DFT results

We ran MACE-MPA-0 (machine-learned potential) on orthorhombic Pb8S3Se5 (Pmmm, orthorhombic) and found that its volume per atom is 29.2 Å^3/atom.

We ran Stillinger-Weber (force field) on orthorhombic Cd2ZnSTe2 (Imm2, orthorhombic) ((001) plane strained biaxially by +1%) and found that its volume per atom is 29.0 Å^3/atom.